Lu3S4 (space group Cmmm), (021) surface; r2SCAN; vacuum work function: 3.12 eV
Zn$_{2}$Pt$_{2}$Ir$_{2}$WTi (space group P$\bar{4}$m2); r2SCAN; elastic shear modulus: 93 GPa; Young's modulus: 247 GPa
Te4S (space group C2), temperature: 300, bands: hse06, carriers: electrons, doping: 19; AMSET without the carriers' screening of phonons (r²SCAN's bands fitted to HSE06's, with spin-orbit coupling); μ$_{n}$ at 300 K from AMSET: 135 cm²/Vs; AMSET-calculated n-type mobility at 300 K along the axis with the second-highest mobility: 136 cm²/Vs; polar optical phonon (POP) fraction of intrinsic electron scattering at 300 K: 72 %; 1/τ$_{POP}$ (electrons, pure crystal, 300 K): 22.0 per ps; electron drift mobility μ computed using AMSET at a carrier density of 10¹⁹ cm⁻³ and 300 K: 98 cm²/Vs; electrical conductivity at an electron concentration of 10¹⁹ cm⁻³ and 300 K (AMSET): 156 S/cm
BiAsSe$_{3}$ (space group Pnma), (100) surface plane; r²SCAN+rVV10; ionization energy: 5.38 eV
tetragonal As$_{2}$O$_{5}$; r2SCAN; density: 4.43 g/cm³; signed distance to the hull of all other phases (positive above): -141 meV per atom; cohesive energy (E$_{coh}$): 4.01 eV atom⁻¹ [experimental value: As2O5 (P212121): cohesive energy 4.32 eV per atom; As2O5 (phase not stated): density 4.32 g/cm³ (described as amorphous powder)]
BaAl2Sb4 (space group C2/m), (100) surface; r²SCAN+rVV10; surface energy per unit area: 0.35 J/m^2
Ta4CoGe (space group P4/mcc); r2SCAN; density: 14.66 g/cm³; signed distance to the hull of all other phases (positive above): 32 meV per atom; cohesive energy (E$_{coh}$): 7.04 eV atom⁻¹; density of states at the Fermi energy: 0.59 per eV per atom
V$_{2}$Ta$_{2}$Mg$_{2}$O$_{9}$ (space group P$\bar{3}$c1); r2SCAN; ΔE$_{f}$: -2.86 eV atom⁻¹
TcCrYCaO$_{6}$ (space group P2$_{1}$); r²SCAN+U; ΔE$_{f}$: -2.86 eV atom⁻¹
V$_{4}$C$_{3}$ (space group Cmmm); PBEsol; density: 5.88 g/cm³; signed distance to the hull of all other phases (positive above): 52 meV per atom; density of states at the Fermi energy: 0.62 per eV per atom
MnCs$_{3}$O$_{3}$ (space group P2$_{1}$/c); r²SCAN+U; calculated smallest direct gap: 2.10 eV; calculated electronic band gap E$_{g}$ with SOC included: 2.08 eV
ordered Rb$_{0.5}$Na$_{1.5}$TaWO$_{6}$ (space group R$\bar{3}$m); r2SCAN; ΔE$_{f}$: -2.56 eV atom⁻¹
LaYB$_{6}$F$_{24}$ (space group R$\bar{3}$); r2SCAN; ΔE$_{f}$: -3.38 eV atom⁻¹
DyTlSe$_{2}$ (space group R$\bar{3}$m); a thermal average over PBEsol's bands (fitted to HSE06's); n-type conductivity effective mass from HSE06 bands: 0.823 m₀
Ba$_{2}$SiSb$_{4}$ (space group I$\bar{4}$2d); r2SCAN; bulk modulus: 34 GPa
AlZn$_{3}$ (space group R$\bar{3}$m); G0W0@r²SCAN; G0W0 electron lifetime at 2 eV: 14.0 fs; electron inelastic mean free path λ at 2 eV in the G0W0 approximation: 19.4 nm; electron inelastic mean free path λ at 5 eV in the G0W0 approximation: 4.5 nm; G0W0 hole lifetime at 2 eV: 13.6 fs; hot-hole inelastic mean free path λ$_{h}$ at 2 eV from one-shot GW: 15.0 nm